Calculated properties

| Crystal | Space group | System | Functional | Remark | Result |
|---|---|---|---|---|---|
| ZrMo3Te8 | Pm | +2.4% uniaxial strain along [001] | rVV10 | - | longest Mo bond length in the first coordination shell 3.116 Å; mean transverse normal strain -0.547 % |
| Pb2CdSeTe2 | P-3m1 | - | DFT-PBE | - | E_form -0.4 eV per atom |
| AlGaNi2 | Fm-3m | - | DFT (r2SCAN) | - | stiffness matrix element C44 120.6 GPa; polycrystalline Poisson's ratio ν (Hill average) 0.338 |
| BaO2SSi | P4/mmm | at 10 GPa | DFT-PBE | - | a 3.923 Å; cell length c 4.410 Å; mass per unit volume 5.616 g/cc; mean NN distance 2.172 Å; mean Si-site bond distance (CN = 4) 1.961 Å |
| HfO6Sc2Sr | Imm2 | +1.5% biaxial strain in the (001) plane | DFT-PBEsol | - | electron effective mass m* 1.36 m_0 |
| BiO10TaV2 | Pm | at 6 GPa | PET-OMat-S (machine-learned potential) | - | average volume per atom 14 Å³ per atom |
| AuSbO2 | P3m1 | - | DFT-PBEsol | doubtful | directional harmonic mean hole mass ⟨1/mh*⟩⁻¹ 0.978 m_0 |
| Ni4Pd3Si | Pm | spins ferromagnetic | DFT-PBEsol | - | net magnetization 0.1 Bohr magnetons per atom |